Formula	Space group	Case	Functional	Result
CoNi6Sb	P4/mmm	+1% biaxial strain in the (110) plane, other dimensions held	GAM	density of states within about 0.2 eV of the Fermi level 1.308 states/eV per atom; spin polarisation near the Fermi level -75.00 %; largest spin moment on one atom 2.070 μB
Mn2MoN	P-6m2	-	DFT (PBEsol)	density of states within about 0.2 eV of the Fermi level 0.925 states/eV per atom; mean Fermi velocity 2.327 10⁵ m/s; spin polarisation near the Fermi level -5.39 %; largest spin moment on one atom 0.280 μB